Simulation summary

| Compound | Space group | Method | Remark | ΔH_mix relative to MgSiAs2 (Pna21) and ZnSiAs2 (Pna21) [meV per atom] |
|---|---|---|---|---|
| Mg3ZnSi4As8 | P1 | HSE06 hybrid DFT | doubtful: it includes the strain energy of another functional's geometry | 5.810 |